DFT results

hexagonal CSi (No. 186), tin substituting for silicon at a double Shockley-type stacking fault on (0001), (6,2) in Zhdanov notation,, polytype 4H, Zhdanov numbers along the outward normal of the Si face, net charge 0
functional: r²SCAN (VASP)
remark: not checked against measurements
segregation energy (on the site nearest the fault plane, negative if bound, from the bulk's hexagonal site): 0.042 eV
segregation energy (on the lowest site near the fault, negative if bound, from the bulk's hexagonal site): 0.041 eV

cubic Al (No. 225), Ag substituting for Al at the (111) coherent twin boundary
functional: r²SCAN (VASP)
remark: not checked against measurements
segregation energy (on the site nearest the fault plane, negative if bound): -0.006 eV
segregation energy (on the lowest site near the fault, negative if bound): -0.011 eV

cubic Ge (No. 227), Bi_Ge at the (111) intrinsic stacking fault, defect charge of +1
functional: HSE06 on r²SCAN geometries (VASP)
remark: not checked against measurements
segregation energy (on the site nearest the fault plane, negative if bound): -0.067 eV

substitutional Mg at a top-layer Si site of Co/Si-terminated CoSi(100)
functional: BEEF-vdW on rescaled rev-vdW-DF2 geometries
remark: the same calculation in rev-vdW-DF2 missed its lab check on pure metals
segregation energy (from the like site 4.4 Å deep, negative if this site is favored): -0.62 eV

hexagonal Ru (No. 194), Rh substituting for Ru at the unstable stacking fault for 1/3[-12-10] slip on (10-10)
functional: PBEsol on r²SCAN geometries
remark: not checked against measurements; the reference site may not be converged
segregation energy (on the site nearest the fault plane, negative if bound): -0.107 eV

cubic AsIn (No. 216), Si substituting for In at the (110) antiphase boundary, with an in-plane translation away from the ideal structure, q = +1
functional: HSE06 on r²SCAN geometries
remark: not checked against measurements; the reference site may not be converged
segregation energy (on the site nearest the fault plane, negative if bound): -0.217 eV

cubic Si (No. 227), He in an interstitial site at the coherent twin boundary with (111) twin plane, defect charge of 0
functional: r²SCAN (VASP)
remark: not checked against measurements
segregation energy (on the lowest site in the fault, negative if bound): -0.347 eV

cubic Pt (No. 225), Sb_Pt at the (111) intrinsic stacking fault
functional: RPBE on r²SCAN geometries
remark: not checked against measurements
segregation energy (on the site nearest the fault plane, negative if bound): -0.188 eV

hexagonal AlN (No. 186), Ga solute atom at an Al lattice site near the I1 SF on (0001), defect charge of 0
functional: r2SCAN
remark: not checked against measurements
segregation energy (on the site nearest the fault plane, negative if bound): -0.024 eV
segregation energy (on the lowest site near the fault, negative if bound): -0.057 eV
change in the fault energy per 1% of sites (estimated for a dilute random solution): -1.1 mJ/m²

cubic Cu (No. 225), Ta substituting for Cu at the (111) coherent twin boundary
functional: PBEsol on r²SCAN geometries
remark: not checked against measurements
segregation energy (on the site nearest the fault plane, negative if bound): 0.044 eV
segregation energy (on the lowest site near the fault, negative if bound): -0.012 eV

cubic AsGa (No. 216), interstitial helium at an extrinsic stacking fault (ESF) on the (111) plane, defect charge of 0
functional: HSE06 on r²SCAN geometries (VASP)
remark: not checked against measurements
segregation energy (on the lowest site in or beside the fault, negative if bound): -0.189 eV

cubic Rh (No. 225), Al substituting for Rh at the (111) coherent twin boundary
functional: RPBE on r²SCAN geometries
remark: not checked against measurements
segregation energy (on the site nearest the fault plane, negative if bound): -0.064 eV
segregation energy (on the lowest site near the fault, negative if bound): -0.067 eV

hexagonal GaN (No. 186), S replacing N at the I2 fault, (0001) plane,, defect charge of +1
functional: HSE06 on r²SCAN geometries
remark: not checked against measurements
segregation energy (on the site nearest the fault plane, negative if bound, from the side of the polar fault on which the guest's energy is lower): -0.004 eV
segregation energy (on the lowest site near the fault, negative if bound, from the side of the polar fault on which the guest's energy is lower): -0.027 eV

hexagonal Re (No. 194), Zr replacing Re at the I2 fault, (0001) plane,
functional: RPBE on r²SCAN geometries
remark: not checked against measurements
segregation energy (on the site nearest the fault plane, negative if bound): -0.663 eV

Ta in place of one Ni atom in the top plane of the Ni-terminated δ-Ni2Si(100) surface, axes b < a < c
functional: RPBE on rescaled rev-vdW-DF2 geometries
remark: the same calculation in rev-vdW-DF2 missed its lab check on pure metals; run without spin, though it may be magnetic; reference state: run without spin, though it may be magnetic
segregation energy (from the like site 4.4 Å deep, negative if this site is favored): 0.62 eV